compound, space group, method, theoretical band gap Eg [eV]
Ti₅Nb, Cmmm, r2SCAN, 0.00
Y₄N₂S₃, C2/m, GW (G0W0 from r²SCAN), 2.69
Cs3RuF6, C2/m, HSE06, 2.76
In₁₅SnO₂₄, R3̄, r2SCAN, 0.00
Na₂PdS₂, Immm, HSE06, 1.63
TiV₂Sb, Ama2, r2SCAN, 0.00
Ag₂PbMnBr₈, P2/m, HSE06, 0.00
C₁₀H₇BrClNO, P1̄, HSE06, 3.45
RhPCl₂, P3m1, HSE06, 2.89
C₁₄H₁₂BrNO₄, C2, HSE06, 4.58
Rb₂UHfO₆, Fm3̄m, HSE06, 3.73
Li₃MnAsO₆, C2, HSE06, 4.38
GdRu₂SiP, I4mm, HSE06, 0.00
CsKNaSb, P3̄m1, HSE06, 1.04
LaBi₂O₄I, P4/mmm, HSE06, 1.99
Bi₄As₂S₃, P3̄m1, HSE06, 0.91